hydrogen interstitial defect in a-In-Ta-O, In/Ta = 5/1, site-averaged
functional: HISS
remark: a learned potential made the glass; not checked against measurements; single trapped electrons weren't searched, and may be lower in hybrids
depth of the (+1/-1) level below the conduction band edge with only the hydride included in charge state -1: -0.48 eV